DFT results

MnPt2Ga (#225) by rSCAN (remark: doubtful: it includes the strain energy of another functional's geometry) → ΔH_f -0.65 eV atom⁻¹
HfFe2In (P4/mmm) by LDA → ΔH_f -0.13 eV atom⁻¹
Fr2HfCl6 (P-3m1) by SG4 → ΔH_f -1.95 eV atom⁻¹
ZnRhTe (#216) by PBEsol → ΔH_f -0.28 eV atom⁻¹
Ba4PtSI2 (#10) by r2SCAN → ΔH_f -1.73 eV atom⁻¹
Ni7Ge (#225) by HSE06 (remark: doubtful: it includes the strain energy of another functional's geometry) → ΔH_f -0.21 eV atom⁻¹
alpha-WB (I41/amd) by r2SCAN+rVV10 → ΔH_f -0.39 eV atom⁻¹; vs measured: formation enthalpy -63 kJ/mol, or -0.326 eV/atom (α, tetragonal Bg α-MoB-type, 298 K)
RbKLiP (#11) by LAK (remark: doubtful: it includes the strain energy of another functional's geometry) → ΔH_f -0.49 eV atom⁻¹
Ti4Si2CN (#164) by MACE-MPA-0 (machine-learned potential) → ΔH_f -1.05 eV atom⁻¹
Ca2Zn2S3Se (#156) by PBEsol → ΔH_f -1.22 eV atom⁻¹
Co2Al2Sn (#164) by HSE06 (remark: doubtful: it includes the strain energy of another functional's geometry) → ΔH_f -0.08 eV atom⁻¹
HfWS4 (C2/m) by LAK (remark: doubtful: it includes the strain energy of another functional's geometry) → ΔH_f -1.08 eV atom⁻¹